Relaxed structures from a DFT study of F on O's site next to Li on Be's site in BeO (P63mc)

They can include metastable forms and reference structures, such as a clean host or a free molecule. Learned potentials proposed many of the starting structures, and made any amorphous part.

A periodic cell (Be149FLiO149, charge +1, net moment 1 μB), relaxed in DD-r2SCAN (33.8% exact exchange):
300
Lattice="13.3467 0 0 -6.6734 11.5586 0 0 0 12.998" pbc="T T T"
Be -0.012 1.514 -0.001
Be 5.346 1.53 0
Be 10.673 1.539 -0.001
Be 1.317 3.702 0.033
Be -1.354 3.842 0.004
Be 9.338 3.851 -0.001
Be -2.699 6.169 -0.001
Be -0.14 6.225 0.033
Be -4.01 8.48 -0.001
Be -5.339 10.782 -0.001
Be -2.673 10.786 -0.001
Be -0.006 10.8 0
O 0 1.54 1.637
O 2.669 1.544 1.636
O 5.339 1.535 1.64
O 8.007 1.541 1.638
O 10.678 1.542 1.637
O 4.011 3.845 1.643
O -1.336 3.853 1.639
O 1.33 3.853 1.626
O 6.675 3.851 1.638
O 9.343 3.854 1.637
O -2.671 6.165 1.637
O -0.002 6.161 1.626
O 5.347 6.162 1.641
O 8.014 6.166 1.639
O -4.004 8.477 1.637
O -1.333 8.475 1.636
O 1.331 8.487 1.643
O 4.005 8.486 1.641
O 6.673 8.476 1.637
O -5.338 10.788 1.637
O -2.671 10.787 1.637
O -0.005 10.792 1.64
O 2.669 10.791 1.638
O 5.343 10.793 1.639
O 2.67 6.165 1.872
Be 1.335 0.764 2.169
Be 4.007 0.766 2.169
Be 6.674 0.772 2.17
Be 9.341 0.774 2.167
Be 12.008 0.768 2.17
Be -0.023 3.061 2.178
Be 2.685 3.069 2.178
Be 5.355 3.065 2.169
Be 8.009 3.08 2.167
Be 10.668 3.077 2.17
Be 1.234 5.336 2.214
Be 4.116 5.334 2.202
Be -1.365 5.386 2.178
Be 6.693 5.392 2.167
Be 9.338 5.393 2.17
Be -2.675 7.71 2.169
Be -0.004 7.727 2.178
Be 5.346 7.71 2.167
Be 8.009 7.708 2.167
Be 2.673 7.833 2.202
Be -4.005 10.017 2.168
Be -1.338 10.023 2.169
Be 1.327 10.041 2.169
Be 4.012 10.036 2.167
Be 6.675 10.018 2.167
O 1.334 0.771 3.803
O 4.003 0.771 3.803
O 6.673 0.771 3.805
O 9.343 0.771 3.803
O 12.012 0.772 3.804
O 0.001 3.083 3.803
O 2.668 3.083 3.805
O 5.339 3.081 3.805
O 8.008 3.083 3.803
O 10.678 3.083 3.803
O -1.334 5.395 3.803
O 1.329 5.391 3.808
O 4.007 5.392 3.811
O 6.674 5.394 3.804
O 9.343 5.394 3.804
O -2.67 7.706 3.803
O 0 7.704 3.805
O 2.668 7.71 3.811
O 5.338 7.706 3.805
O 8.008 7.706 3.803
O -4.005 10.018 3.803
O -1.336 10.017 3.803
O 1.333 10.019 3.805
O 4.004 10.019 3.804
O 6.673 10.018 3.803
Be -0.001 1.534 4.337
Be 2.669 1.532 4.336
Be 5.34 1.537 4.336
Be 8.008 1.542 4.335
Be 10.676 1.54 4.335
Be -1.341 3.85 4.338
Be 1.334 3.835 4.35
Be 4.008 3.838 4.346
Be 6.677 3.852 4.336
Be 9.341 3.852 4.335
Be -2.677 6.168 4.337
Be -0.016 6.174 4.35
Be 5.355 6.173 4.345
Be 8.01 6.167 4.335
Be -4.006 8.478 4.334
Be -1.343 8.481 4.336
Be 1.323 8.488 4.346
Be 4.019 8.487 4.345
Be 6.678 8.479 4.335
Be -5.339 10.786 4.334
Be -2.672 10.787 4.335
Be -0.003 10.792 4.336
Be 2.67 10.793 4.336
Be 5.341 10.79 4.335
Be 2.674 6.167 4.359
O 0 1.542 5.969
O 2.669 1.541 5.969
O 5.338 1.541 5.97
O 8.008 1.541 5.97
O 10.677 1.542 5.97
O -1.335 3.853 5.969
O 1.334 3.855 5.975
O 4.003 3.853 5.973
O 6.673 3.853 5.97
O 9.342 3.853 5.97
O -2.67 6.165 5.969
O 0.001 6.164 5.975
O 2.668 6.164 5.976
O 5.338 6.164 5.972
O 8.008 6.165 5.969
O -4.004 8.476 5.969
O -1.335 8.476 5.969
O 1.334 8.476 5.973
O 4.003 8.476 5.972
O 6.673 8.477 5.969
O -5.339 10.788 5.969
O -2.67 10.788 5.969
O -0.001 10.788 5.97
O 2.669 10.789 5.97
O 5.338 10.788 5.969
Be 1.334 0.768 6.499
Be 4.005 0.769 6.5
Be 6.674 0.771 6.5
Be 9.341 0.772 6.5
Be 12.01 0.769 6.499
Be -0.006 3.078 6.498
Be 2.673 3.076 6.5
Be 5.344 3.079 6.501
Be 8.008 3.081 6.5
Be 10.673 3.08 6.499
Be -1.342 5.392 6.498
Be 1.334 5.394 6.507
Be 4.009 5.393 6.507
Be 6.677 5.392 6.502
Be 9.34 5.393 6.499
Be -2.673 7.707 6.499
Be -0.004 7.712 6.5
Be 2.67 7.712 6.507
Be 5.342 7.708 6.504
Be 8.008 7.706 6.5
Be -4.005 10.017 6.499
Be -1.336 10.02 6.5
Be 1.334 10.024 6.501
Be 4.004 10.022 6.502
Be 6.673 10.018 6.5
O 1.334 0.77 8.135
O 4.003 0.77 8.135
O 6.673 0.771 8.134
O 9.342 0.771 8.136
O 12.011 0.771 8.134
O -0.003 3.08 8.134
O 2.669 3.079 8.133
O 5.339 3.082 8.134
O 8.008 3.082 8.136
O 10.677 3.082 8.136
O -1.338 5.393 8.134
O 4.002 5.395 8.144
O 6.674 5.393 8.134
O 9.342 5.394 8.135
O -2.671 7.706 8.135
O -0.004 7.708 8.133
O 2.669 7.704 8.144
O 5.339 7.707 8.135
O 8.008 7.706 8.135
O -4.005 10.017 8.135
O -1.336 10.018 8.135
O 1.334 10.019 8.134
O 4.003 10.019 8.134
O 6.673 10.018 8.135
O 1.337 5.396 8.156
Be 1.334 3.833 8.641
Be -0.018 6.175 8.641
Be -0.002 1.534 8.661
Be 2.67 1.534 8.663
Be 5.34 1.539 8.663
Be 8.007 1.541 8.664
Be 10.675 1.54 8.664
Be -1.341 3.85 8.66
Be 4.009 3.847 8.663
Be 6.675 3.852 8.666
Be 9.34 3.852 8.664
Be -2.677 6.167 8.661
Be 2.686 6.174 8.668
Be 5.347 6.168 8.666
Be 8.008 6.166 8.664
Be -4.007 8.477 8.664
Be -1.341 8.481 8.663
Be 1.332 8.484 8.663
Be 4.01 8.482 8.666
Be 6.674 8.477 8.666
Be -5.34 10.786 8.664
Be -2.671 10.787 8.663
Be -0.002 10.791 8.663
Be 2.669 10.79 8.665
Be 5.339 10.788 8.664
O -0.001 1.54 10.3
O 2.667 1.54 10.303
O 5.338 1.536 10.299
O 8.007 1.541 10.301
O 10.677 1.542 10.301
O 1.33 3.847 10.296
O 4.005 3.839 10.294
O -1.335 3.853 10.303
O 6.674 3.852 10.302
O 9.343 3.853 10.301
O -2.671 6.165 10.3
O -0.008 6.165 10.296
O 5.347 6.167 10.295
O 8.011 6.166 10.299
O -4.004 8.477 10.302
O -1.337 8.476 10.303
O 1.322 8.485 10.294
O 4.01 8.483 10.295
O 6.674 8.477 10.302
O -5.339 10.788 10.302
O -2.672 10.787 10.301
O -0.005 10.791 10.299
O 2.668 10.79 10.302
O 5.341 10.791 10.299
O 2.662 6.161 10.353
Be 1.318 5.385 10.619
Be 1.334 0.765 10.828
Be 4.006 0.767 10.827
Be 6.673 0.771 10.829
Be 9.34 0.772 10.83
Be 12.008 0.767 10.827
Be -0.014 3.068 10.821
Be 2.68 3.073 10.821
Be 5.347 3.071 10.83
Be 8.008 3.08 10.83
Be 10.669 3.078 10.829
Be -1.355 5.39 10.821
Be 4.048 5.369 10.848
Be 6.682 5.394 10.832
Be 9.337 5.393 10.827
Be -2.675 7.709 10.828
Be -0.003 7.721 10.821
Be 5.34 7.707 10.831
Be 8.007 7.706 10.83
Be 2.669 7.757 10.848
Be -4.006 10.017 10.829
Be -1.337 10.022 10.827
Be 1.329 10.03 10.83
Be 4.007 10.026 10.832
Be 6.673 10.017 10.83
O 4.128 5.31 12.443
O 2.658 7.856 12.443
O 1.334 0.77 12.47
O 4.003 0.768 12.468
O 6.673 0.771 12.468
O 9.342 0.777 12.468
O 12.011 0.772 12.467
O -0.011 3.066 12.469
O 2.661 3.088 12.47
O 5.355 3.052 12.468
O 8.013 3.08 12.468
O 10.676 3.082 12.468
F 1.182 5.306 12.451
O -1.354 5.393 12.469
O 6.704 5.391 12.468
O 9.343 5.393 12.467
O -2.67 7.706 12.47
O 0 7.696 12.47
O 5.335 7.704 12.469
O 8.009 7.707 12.469
O -4.005 10.017 12.468
O -1.338 10.019 12.468
O 1.316 10.048 12.468
O 4.016 10.046 12.468
O 6.675 10.018 12.469
Li 2.675 6.168 12.775
Be 2.677 1.522 12.997
Be 8.007 1.541 12.996
Be 4.044 3.841 12.988
Be 6.682 3.849 12.992
Be 5.358 6.149 12.982
Be 8.013 6.166 12.996
Be -1.348 8.493 12.997
Be 1.344 8.517 12.988
Be 3.999 8.501 12.982
Be 6.67 8.475 12.994
Be 2.669 10.798 12.992
Be 5.342 10.792 12.996

A periodic cell (Be149FLiO149), relaxed in DD-r2SCAN (33.8% exact exchange):
300
Lattice="13.3467 0 0 -6.6734 11.5586 0 0 0 12.998" pbc="T T T"
Be -0.008 1.521 0.004
Be 2.677 1.53 0.002
Be 5.345 1.536 0.003
Be 8.008 1.541 0
Be 10.675 1.539 0.001
Be 1.327 3.721 0.044
Be -1.347 3.846 0.008
Be 9.339 3.852 0.001
Be -2.691 6.168 0.004
Be -0.118 6.225 0.044
Be 8.01 6.165 0.002
Be -4.009 8.478 0.001
Be -1.341 8.49 0.002
Be -5.34 10.783 0.001
Be -2.672 10.787 0.001
Be -0.002 10.797 0.003
Be 5.34 10.79 0.002
O -0.001 1.542 1.638
O 2.669 1.542 1.636
O 5.338 1.538 1.641
O 8.007 1.541 1.638
O 10.677 1.542 1.638
O 4.006 3.848 1.641
O -1.336 3.853 1.64
O 1.331 3.852 1.629
O 6.674 3.852 1.637
O 9.343 3.853 1.638
O -2.67 6.164 1.638
O -0.003 6.162 1.629
O 5.338 6.162 1.639
O 8.01 6.165 1.639
O -4.004 8.477 1.638
O -1.335 8.476 1.636
O 1.331 8.481 1.641
O 4.001 8.478 1.639
O 6.672 8.476 1.637
O -5.339 10.788 1.638
O -2.671 10.788 1.638
O -0.003 10.79 1.641
O 2.668 10.79 1.637
O 5.34 10.79 1.639
O 2.658 6.159 1.777
Be 1.335 0.768 2.169
Be 4.006 0.77 2.168
Be 6.673 0.771 2.169
Be 9.341 0.768 2.166
Be 12.009 0.767 2.17
Be -0.007 3.078 2.178
Be 2.683 3.085 2.173
Be 5.338 3.084 2.167
Be 8.005 3.082 2.166
Be 10.672 3.079 2.17
Be -1.342 5.391 2.178
Be 1.354 5.405 2.199
Be 3.99 5.403 2.18
Be 6.667 5.396 2.165
Be 9.338 5.394 2.17
Be -2.672 7.708 2.169
Be 0.008 7.717 2.173
Be 2.669 7.69 2.18
Be 5.33 7.701 2.161
Be 8.004 7.706 2.166
Be -4.005 10.017 2.167
Be -1.334 10.02 2.168
Be 1.335 10.017 2.167
Be 4.002 10.011 2.165
Be 6.671 10.014 2.166
O 1.334 0.77 3.804
O 4.003 0.77 3.804
O 6.673 0.771 3.806
O 9.342 0.772 3.804
O 12.011 0.771 3.805
O -0.002 3.08 3.806
O 2.667 3.083 3.807
O 5.34 3.08 3.806
O 8.008 3.082 3.804
O 10.677 3.082 3.805
O -1.338 5.394 3.806
O 1.317 5.384 3.832
O 4.015 5.386 3.831
O 6.676 5.394 3.805
O 9.343 5.394 3.805
O -2.67 7.706 3.804
O -0.001 7.704 3.807
O 2.668 7.72 3.831
O 5.337 7.705 3.806
O 8.008 7.706 3.804
O -4.005 10.018 3.804
O -1.336 10.017 3.804
O 1.333 10.02 3.806
O 4.004 10.02 3.805
O 6.673 10.018 3.804
Be -0.001 1.538 4.334
Be 2.669 1.541 4.333
Be 5.339 1.541 4.333
Be 8.008 1.541 4.333
Be 10.676 1.54 4.334
Be -1.338 3.852 4.336
Be 1.332 3.851 4.344
Be 4.008 3.854 4.339
Be 6.673 3.854 4.332
Be 9.34 3.853 4.334
Be -2.673 6.166 4.334
Be -0.004 6.164 4.344
Be 2.671 6.166 4.327
Be 5.34 6.164 4.337
Be 8.006 6.165 4.332
Be -4.007 8.476 4.333
Be -1.336 8.477 4.333
Be 1.337 8.48 4.339
Be 4.004 8.478 4.337
Be 6.67 8.475 4.331
Be -5.34 10.786 4.333
Be -2.67 10.788 4.333
Be 0 10.789 4.333
Be 2.669 10.788 4.332
Be 5.337 10.787 4.332
O -0.001 1.541 5.971
O 2.669 1.539 5.97
O 5.338 1.54 5.97
O 8.008 1.542 5.97
O 10.677 1.542 5.97
O 1.333 3.85 5.98
O 4.004 3.849 5.977
O -1.336 3.853 5.971
O 6.674 3.852 5.97
O 9.343 3.853 5.97
O -2.671 6.165 5.971
O -0.004 6.165 5.98
O 2.668 6.164 5.977
O 5.341 6.166 5.976
O 8.009 6.165 5.97
O -4.004 8.477 5.97
O -1.337 8.477 5.97
O 1.331 8.479 5.977
O 4.006 8.479 5.976
O 6.675 8.477 5.969
O -5.339 10.788 5.97
O -2.67 10.788 5.97
O -0.002 10.789 5.97
O 2.669 10.789 5.97
O 5.339 10.789 5.97
Be 1.335 0.769 6.498
Be 4.004 0.77 6.498
Be 6.673 0.771 6.498
Be 9.342 0.77 6.499
Be 12.011 0.769 6.498
Be -0.003 3.08 6.498
Be 2.672 3.079 6.499
Be 5.34 3.081 6.499
Be 8.007 3.082 6.499
Be 10.675 3.081 6.499
Be -1.339 5.394 6.498
Be 1.337 5.396 6.499
Be 4.005 5.395 6.498
Be 6.674 5.394 6.499
Be 9.34 5.394 6.498
Be -2.671 7.707 6.498
Be -0.002 7.71 6.499
Be 2.67 7.707 6.498
Be 5.34 7.707 6.499
Be 8.007 7.706 6.498
Be -4.005 10.017 6.498
Be -1.335 10.019 6.498
Be 1.334 10.02 6.499
Be 4.004 10.019 6.499
Be 6.673 10.017 6.498
O 1.334 0.77 8.136
O 4.003 0.77 8.136
O 6.674 0.771 8.135
O 9.343 0.772 8.136
O 12.012 0.772 8.136
O -0.003 3.081 8.137
O 2.668 3.078 8.134
O 5.341 3.081 8.134
O 8.009 3.082 8.136
O 10.677 3.083 8.137
O -1.338 5.393 8.137
O 1.335 5.395 8.149
O 4.004 5.395 8.139
O 6.677 5.393 8.134
O 9.343 5.394 8.136
O -2.67 7.706 8.136
O -0.005 7.707 8.134
O 2.67 7.706 8.139
O 5.342 7.708 8.132
O 8.009 7.706 8.135
O -4.005 10.018 8.136
O -1.336 10.018 8.136
O 1.334 10.021 8.134
O 4.004 10.022 8.134
O 6.674 10.018 8.135
Be 1.335 3.84 8.645
Be -0.011 6.172 8.645
Be -0.001 1.536 8.663
Be 2.67 1.537 8.664
Be 5.34 1.541 8.664
Be 8.008 1.541 8.665
Be 10.676 1.54 8.665
Be -1.338 3.851 8.663
Be 4.008 3.85 8.662
Be 6.674 3.853 8.666
Be 9.341 3.853 8.665
Be -2.675 6.166 8.663
Be 2.683 6.173 8.666
Be 5.344 6.167 8.664
Be 8.007 6.165 8.665
Be -4.006 8.477 8.665
Be -1.338 8.48 8.664
Be 1.334 8.482 8.662
Be 4.009 8.481 8.664
Be 6.673 8.477 8.666
Be -5.34 10.786 8.665
Be -2.67 10.788 8.664
Be 0 10.79 8.664
Be 2.67 10.789 8.666
Be 5.339 10.788 8.665
O 0.001 1.542 10.302
O 2.668 1.54 10.303
O 5.339 1.537 10.299
O 8.008 1.541 10.302
O 10.678 1.543 10.303
O 4.005 3.837 10.288
O -1.334 3.854 10.305
O 1.332 3.851 10.298
O 6.674 3.852 10.302
O 9.344 3.853 10.303
O -2.669 6.165 10.302
O -0.003 6.164 10.298
O 2.664 6.162 10.327
O 5.35 6.169 10.288
O 8.013 6.166 10.3
O -4.003 8.477 10.302
O -1.337 8.476 10.303
O 1.321 8.485 10.288
O 4.013 8.485 10.288
O 6.677 8.479 10.301
O -5.338 10.789 10.302
O -2.671 10.788 10.302
O -0.004 10.791 10.299
O 2.669 10.79 10.302
O 5.342 10.792 10.3
Be 1.331 5.392 10.666
Be 1.335 0.767 10.831
Be 4.007 0.769 10.83
Be 6.673 0.771 10.832
Be 9.341 0.77 10.832
Be 12.01 0.768 10.831
Be -0.008 3.073 10.825
Be 2.681 3.078 10.824
Be 5.342 3.077 10.834
Be 8.007 3.082 10.832
Be 10.672 3.08 10.832
Be -1.347 5.393 10.825
Be 4.037 5.378 10.849
Be 6.677 5.396 10.834
Be 9.339 5.394 10.831
Be -2.672 7.709 10.831
Be 0.002 7.719 10.824
Be 2.671 7.743 10.849
Be 5.337 7.705 10.832
Be 8.006 7.706 10.832
Be -4.005 10.017 10.831
Be -1.335 10.021 10.83
Be 1.331 10.024 10.834
Be 4.007 10.02 10.834
Be 6.673 10.016 10.832
F 1.203 5.319 12.423
O 4.129 5.312 12.419
O 2.66 7.856 12.419
O 1.335 0.771 12.471
O 4.003 0.768 12.468
O 6.673 0.771 12.469
O 9.343 0.777 12.468
O 12.013 0.774 12.468
O -0.005 3.073 12.471
O 2.661 3.087 12.467
O 5.355 3.053 12.468
O 8.014 3.08 12.468
O 10.679 3.083 12.47
O -1.346 5.395 12.471
O 6.705 5.392 12.467
O 9.346 5.394 12.468
O -2.67 7.706 12.471
O 0 7.697 12.467
O 5.337 7.705 12.464
O 8.01 7.707 12.469
O -4.004 10.018 12.469
O -1.338 10.019 12.468
O 1.317 10.047 12.468
O 4.017 10.046 12.467
O 6.675 10.019 12.469
Be 4.038 3.86 12.995
Be 6.677 3.852 12.995
Be 5.342 6.146 12.987
Li 2.713 6.19 12.995
Be 1.357 8.503 12.995
Be 3.989 8.49 12.987
Be 6.665 8.472 12.996
Be 2.67 10.793 12.995

A periodic cell (Be149FLiO149, charge -2), relaxed in DD-r2SCAN (33.8% exact exchange):
300
Lattice="13.3467 0 0 -6.6734 11.5586 0 0 0 12.998" pbc="T T T"
Be -0.006 1.513 0.016
Be 5.334 1.549 0.003
Be 10.682 1.544 0.002
Be 2.661 1.563 0.015
Be -1.296 3.842 0.011
Be 3.984 3.875 0
Be 9.355 3.857 -0.001
Be -5.337 10.782 0.006
Be -2.677 10.804 0.002
Be 5.341 10.789 0.003
Be 0.158 5.764 0.072
Be 1.244 3.829 0.196
O 5.341 1.534 1.645
O 8.009 1.542 1.638
O 10.675 1.533 1.643
O 6.675 3.849 1.636
O 9.344 3.849 1.638
O -2.671 6.158 1.634
O 5.338 6.154 1.635
O 8.011 6.161 1.636
O -4.006 8.471 1.636
O -1.348 8.493 1.641
O 1.332 8.483 1.633
O 4.002 8.472 1.639
O 6.673 8.467 1.635
O -5.34 10.771 1.644
O -2.672 10.782 1.642
O -0.003 10.794 1.637
O 2.671 10.79 1.636
O 5.336 10.772 1.643
O -0.019 1.49 1.658
O 2.686 1.496 1.656
O -1.331 3.834 1.66
O 4.003 3.833 1.655
Be 1.322 5.276 1.665
O -0.055 6.198 1.674
O 1.344 3.642 1.806
O 2.666 6.146 1.78
Be 0.004 7.699 2.146
Be 12.003 0.746 2.175
Be 1.336 0.756 2.177
Be 4.011 0.754 2.173
Be 6.674 0.767 2.164
Be 9.341 0.764 2.163
Be -0.016 3.024 2.236
Be 2.697 3.027 2.232
Be 5.334 3.083 2.165
Be 8.007 3.083 2.162
Be 10.681 3.079 2.169
Be -1.322 5.395 2.183
Be 3.966 5.388 2.182
Be 6.663 5.394 2.157
Be 9.348 5.394 2.159
Be -2.659 7.702 2.155
Be 2.646 7.661 2.166
Be 5.321 7.691 2.152
Be 8.007 7.7 2.159
Be -4.002 10.009 2.165
Be -1.334 10.013 2.161
Be 1.334 10.003 2.152
Be 3.996 9.997 2.16
Be 6.669 10.004 2.165
O 1.334 0.759 3.819
O 4.01 0.759 3.815
O 6.676 0.77 3.806
O 9.34 0.769 3.805
O 12.003 0.756 3.816
O 5.349 3.073 3.81
O 8.009 3.08 3.804
O 10.667 3.073 3.81
O -1.35 5.382 3.82
O 4.023 5.375 3.835
O 6.678 5.39 3.801
O 9.339 5.39 3.801
O -2.673 7.703 3.799
O -0.003 7.713 3.808
O 2.667 7.718 3.824
O 5.339 7.701 3.8
O 8.007 7.702 3.801
O -4.004 10.012 3.806
O -1.336 10.02 3.804
O 1.333 10.024 3.799
O 4.002 10.016 3.804
O 6.672 10.011 3.806
O -0.029 3.048 3.857
O 2.698 3.051 3.86
O 1.321 5.368 3.94
Be 5.341 1.538 4.335
Be 8.008 1.54 4.33
Be 10.674 1.536 4.335
Be -1.34 3.847 4.344
Be 4.01 3.848 4.349
Be 1.334 3.863 4.332
Be 6.673 3.851 4.329
Be 9.341 3.851 4.329
Be 0.025 6.145 4.315
Be 2.637 6.139 4.296
Be -2.668 6.161 4.326
Be 5.334 6.158 4.328
Be 8.007 6.161 4.325
Be -4.003 8.471 4.327
Be -1.329 8.47 4.319
Be 1.333 8.47 4.319
Be 3.995 8.467 4.324
Be 6.668 8.468 4.326
Be -5.34 10.781 4.335
Be -2.666 10.782 4.334
Be 0.001 10.785 4.326
Be 2.666 10.782 4.325
Be 5.332 10.778 4.333
Be -0.006 1.526 4.355
Be 2.674 1.529 4.355
O -0.003 1.526 5.989
O 2.67 1.527 5.989
O 5.339 1.539 5.975
O 8.008 1.543 5.97
O 10.675 1.539 5.974
O -1.344 3.846 5.977
O 1.333 3.828 6
O 4.011 3.845 5.984
O 6.676 3.852 5.97
O 9.34 3.853 5.97
O -2.683 6.169 5.962
O -0.021 6.175 5.984
O 2.684 6.172 5.982
O 5.351 6.168 5.967
O 8.008 6.166 5.965
O -4.008 8.478 5.967
O -1.347 8.486 5.959
O 1.332 8.488 5.959
O 4.013 8.484 5.963
O 6.677 8.477 5.966
O -5.34 10.784 5.975
O -2.673 10.789 5.973
O -0.002 10.793 5.966
O 2.669 10.792 5.966
O 5.34 10.786 5.972
Be 1.334 0.766 6.512
Be 4.003 0.77 6.508
Be 6.672 0.771 6.499
Be 9.342 0.77 6.499
Be 12.01 0.767 6.506
Be 0 3.079 6.502
Be 2.667 3.08 6.504
Be 5.339 3.083 6.504
Be 8.007 3.084 6.5
Be 10.675 3.082 6.502
Be -1.345 5.396 6.48
Be 1.335 5.396 6.46
Be 4.009 5.397 6.483
Be 6.675 5.396 6.495
Be 9.34 5.396 6.495
Be -2.671 7.708 6.491
Be -0.005 7.717 6.473
Be 2.671 7.71 6.475
Be 5.339 7.707 6.491
Be 8.007 7.706 6.495
Be -4.005 10.017 6.5
Be -1.337 10.02 6.494
Be 1.333 10.019 6.491
Be 4.003 10.017 6.494
Be 6.673 10.015 6.499
O 1.334 0.773 8.146
O 4.001 0.778 8.143
O 6.673 0.778 8.135
O 9.342 0.777 8.136
O 12.011 0.775 8.14
O -0.006 3.083 8.139
O 2.668 3.085 8.14
O 5.344 3.083 8.137
O 8.008 3.085 8.137
O 10.672 3.081 8.137
O -1.364 5.388 8.1
O 1.334 5.407 8.116
O 4.027 5.392 8.109
O 6.682 5.394 8.13
O 9.337 5.395 8.131
O -2.675 7.711 8.126
O -0.01 7.74 8.093
O 2.675 7.734 8.101
O 5.345 7.713 8.123
O 8.009 7.709 8.132
O -4.006 10.022 8.136
O -1.34 10.033 8.128
O 1.334 10.035 8.124
O 4.007 10.032 8.127
O 6.675 10.022 8.135
Be 1.331 3.863 8.647
Be -0.039 6.195 8.579
Be 2.704 6.191 8.602
Be 1.332 8.486 8.648
Be -0.001 1.548 8.675
Be 5.338 1.547 8.672
Be 8.007 1.545 8.668
Be 10.676 1.545 8.671
Be 2.666 1.554 8.681
Be -1.338 3.859 8.662
Be 4.003 3.858 8.665
Be 6.673 3.857 8.669
Be 9.342 3.856 8.669
Be -2.674 6.169 8.659
Be 5.347 6.17 8.657
Be 8.009 6.167 8.666
Be -4.003 8.48 8.666
Be -1.338 8.49 8.658
Be 4.007 8.487 8.655
Be 6.673 8.479 8.665
Be -5.339 10.793 8.672
Be -2.672 10.797 8.67
Be -0.001 10.794 8.665
Be 2.669 10.793 8.665
Be 5.339 10.793 8.668
O -0.085 6.212 10.151
O 2.736 6.203 10.192
O 5.335 1.547 10.303
O 8.008 1.548 10.302
O 10.68 1.547 10.304
O 0.004 1.55 10.303
O 2.658 1.563 10.314
O 4 3.848 10.286
O -1.335 3.856 10.294
O 1.324 3.9 10.292
O 6.674 3.857 10.303
O 9.344 3.857 10.303
O -2.682 6.173 10.292
O 5.367 6.178 10.277
O 8.016 6.17 10.299
O -4.008 8.486 10.298
O -1.359 8.508 10.278
O 1.33 8.496 10.26
O 4.029 8.504 10.273
O 6.683 8.485 10.298
O -5.339 10.796 10.305
O -2.681 10.807 10.3
O -0.006 10.802 10.295
O 2.674 10.8 10.296
O 5.348 10.8 10.298
Be 1.322 5.506 10.542
Be 1.334 0.782 10.845
Be 3.993 0.789 10.841
Be 6.669 0.778 10.836
Be 9.344 0.776 10.836
Be 12.017 0.778 10.838
Be 5.328 3.091 10.842
Be 8.008 3.089 10.836
Be 10.686 3.091 10.84
Be -1.327 5.412 10.805
Be 4.025 5.399 10.824
Be 6.678 5.403 10.836
Be 9.349 5.401 10.836
Be -2.664 7.717 10.83
Be -0.011 7.737 10.848
Be 2.676 7.744 10.836
Be 5.338 7.712 10.827
Be 8.011 7.71 10.832
Be -4.005 10.025 10.835
Be -1.343 10.032 10.836
Be 1.332 10.022 10.834
Be 4.01 10.026 10.835
Be 6.675 10.022 10.835
Be 0.007 3.099 10.854
Be 2.649 3.125 10.868
F 1.253 6.031 11.929
O 4.123 5.326 12.398
O -1.312 5.369 12.439
O -0.029 7.872 12.426
O 2.689 7.903 12.404
O 1.336 0.758 12.48
O 3.993 0.786 12.472
O 6.67 0.79 12.468
O 9.346 0.79 12.468
O 12.01 0.761 12.471
O -0.02 3.008 12.475
O 2.638 3.098 12.494
O 5.345 3.066 12.472
O 8.014 3.088 12.469
O 10.682 3.081 12.474
O 6.708 5.396 12.466
O 9.364 5.397 12.468
O -2.669 7.711 12.462
O 5.345 7.71 12.459
O 8.014 7.707 12.466
O -4.006 10.018 12.469
O 6.678 10.016 12.47
O -1.36 10.067 12.465
O 1.33 10.09 12.459
O 4.027 10.061 12.465
Be 8.008 1.548 12.996
Be 6.669 3.857 12.993
Be 5.327 6.147 12.981
Be -2.62 6.168 12.991
Li 2.65 6.159 12.972
Be 8.024 6.163 12.995
Be -3.995 8.472 12.995
Be -1.316 8.497 12.989
Be 1.326 8.502 12.959
Be 3.987 8.497 12.986
Be 6.668 8.468 12.994
Be -0.006 10.803 12.991
Be 2.672 10.799 12.99
